First-principles data

With optB88-vdW//rev-vdW-DF2, we obtain for the reaction Si3H8* → SiH3SiH2* + SiH3* on Si-terminated C54-TiSi2(111) precovered with 10.3 Cl per nm² (1.36 nm² surface supercell) (remark: the same calculation in rev-vdW-DF2 missed its lab check on clean surfaces' barriers; the surface itself rearranges; the layer rearranges into a higher form than its reference, and a lower one may exist; the layer rearranges into a lower form than its reference; the layer has a lower arrangement that the search missed; the saddle has no imaginary mode on a rigid slab; counts from the reactant's rearranged layer; the top may be too high, as its layer is in a higher form than the reactant's; may include a further rebuilding of the surface) a reverse activation energy relative to the separately adsorbed products of 2.11 eV.
With r2SCAN+rVV10//rev-vdW-DF2, we obtain for the reaction of adsorbed H$_{2}$ with adsorbed O to give adsorbed OH and adsorbed H on Ru(0001) pre-covered with 11.8 O atoms per nm² (1.02 nm² surface supercell) (remark: the same calculation in rev-vdW-DF2 missed its lab check on clean surfaces' barriers) a reverse activation energy relative to the separately adsorbed products of 1.49 eV.
With optB88-vdW//rev-vdW-DF2, we obtain for O-precovered Mo(110) (10.7 × 10¹⁴ O cm⁻²): N$_{2}$* → 2 N* (1.12 nm² surface supercell) (remark: the same calculation in rev-vdW-DF2 missed its lab check on clean surfaces' barriers; the layer rearranges into a higher form than its reference, and a lower one may exist; the layer has a lower arrangement that the search missed; the barrier may be far too high, as the path may not begin at the reactant's lowest pose) a reverse activation energy relative to the separately adsorbed products of 3.57 eV.
Calculations on the reaction SiI* + H* → HI* + Si* on Si-terminated tetragonal MoSi2(112) precovered with 7.3 Si per nm² (1.24 nm² surface supercell) with r2SCAN+rVV10//rev-vdW-DF2 (remark: the same calculation in rev-vdW-DF2 missed its lab check on clean surfaces' barriers; an adsorbed state may be short-lived; the surface itself rearranges; the layer rearranges into a lower form than its reference; the search may have missed a lower arrangement of the layer; only an estimate, as no saddle converged) yield a reverse activation energy relative to the separately adsorbed products of 1.15 eV.
Calculations on the reaction Ni(CH2CHCH2)(Cp)* → Ni(cyclo[CCHCHCHCH])(CH2CHCH2)* + H* on Al/Ni-terminated NiAl(110) precovered with 3.2 I per nm² (0.94 nm² surface supercell) with optB88-vdW//rev-vdW-DF2 (remark: the same calculation in rev-vdW-DF2 missed its lab check on clean surfaces' barriers; the layer rearranges into a higher form than its reference, and a lower one may exist) yield a reverse activation energy relative to the separately adsorbed products of 1.33 eV.
Calculations on the surface reaction SiH$_{2}$I$_{2}$(ads) → SiH$_{2}$I(ads) + I(ads) on Ni/Si-terminated NiSi(111) with 2.6 Si adatoms per nm² (1.16 nm² surface supercell) with RPBE//rev-vdW-DF2 yield a reverse activation energy relative to the separately adsorbed products of 1.42 eV and an energy of the activated complex relative to the reactant in the gas phase of 0.73 eV.
Calculations on the reaction RuO4* → RuO3* + O* on Al-terminated RuAl(100) precovered with 16.7 O per nm² (1.07 nm² surface supercell) with RPBE//rev-vdW-DF2 (remark: the surface itself rearranges; the layer rearranges into a lower form than its reference; an adsorbed state may be short-lived; the layer has a lower arrangement that the search missed; a reactant or product has no intact minimum) yield a reverse activation energy relative to the separately adsorbed products of 2.14 eV.
With r2SCAN+rVV10//rev-vdW-DF2, we obtain for the reaction Si2Cl6* → SiCl2SiCl3* + Cl* on Si-terminated CoSi2(111) precovered with 2.7 Co per nm² (1.12 nm² cell) (remark: the same calculation in rev-vdW-DF2 missed its lab check on clean surfaces' barriers; may include the slab's own magnetism; an adsorbate has partly split; DFT didn't follow the whole path; the saddle is mainly another motion than the bond's breaking) a reverse activation energy relative to the separately adsorbed products of 1.74 eV.
With RPBE//rev-vdW-DF2, we obtain for the reaction HCl* + O* → OH* + Cl* on Al-terminated θ-CuAl2(001) precovered with 13.7 O per nm² (1.46 nm² surface supercell) (remark: the surface itself rearranges; the layer rearranges into a lower form than its reference; the layer has a lower arrangement that the search missed; the layer rearranges into a higher form than its reference, and a lower one may exist; may include a further rebuilding of the surface; the path may rise further; only an estimate, as no saddle converged) a reverse activation energy relative to the separately adsorbed products of 2.97 eV.
With optB88-vdW//rev-vdW-DF2, we obtain for RhCl* → Rh* + Cl* on O-precovered Rh(211) (7.5 O/nm²) (1.07 nm² surface supercell) (remark: the same calculation in rev-vdW-DF2 missed its lab check on clean surfaces' barriers; the barrier may be far too high, as the path may not begin at the reactant's lowest pose; the surface itself rearranges; the layer rearranges into a higher form than its reference, and a lower one may exist) a reverse activation energy relative to the separately adsorbed products of 0.30 eV and a coverage-induced shift of the transition-state energy from its clean-surface value, both relative to the gas phase of 1.07 eV.
Calculations on the surface reaction CH$_{3}$C(O)CHC(CH$_{2}$)O(ads) → CH$_{3}$CCHC(CH$_{2}$)O(ads) + O(ads) on Co/Si-terminated CoSi(100) with 15.4 Si adatoms per nm² (1.17 nm² surface supercell) with optB88-vdW//rev-vdW-DF2 (remark: the same calculation in rev-vdW-DF2 missed its lab check on clean surfaces' barriers; the surface itself rearranges; the layer rearranges into a higher form than its reference, and a lower one may exist) yield a reverse activation energy relative to the separately adsorbed products of 1.58 eV and a coverage-induced shift of the transition-state energy from its clean-surface value, both relative to the gas phase of -1.03 eV.